Simulation summary

4H-CSi, iron interstitial defect, polytype 4H, charge state 0, unpaired electrons: 2, defect conc. 1E20/cm³, directional avg.; HSE06 (partly with r2SCAN force constants) + T-matrix and Boltzmann transport (remark: the same calculation in r2SCAN missed its lab check; leaves out scattering by the defect's spin or reorientation; from a small supercell, whose images affect the defect strongly); lattice thermal conductivity at room temperature with defect scattering from force-constant changes only (defect mass neglected) 200 W/(m K)
cubic diamond (C), fluorine interstitial defect, charge state +1, free-carrier scattering neglected, defect concentration 1 × 10²⁰ cm⁻³; HSE06 (partly with r2SCAN force constants) + T-matrix and Boltzmann transport (remark: the same calculation in r2SCAN missed its lab check on dopants that give free carriers; from a small supercell, whose images affect the defect strongly; rough, as an atom is too loosely held to be harmonic); lattice thermal conductivity (T = 300 K, boundary mean free path Λb = 20 nm) 68.1 W/(m K); lattice thermal conductivity (T = 300 K, boundary mean free path Λb = 100 nm) 207 W/(m K); lattice thermal conductivity (T = 300 K, boundary mean free path Λb = 1000 nm) 498 W/(m K)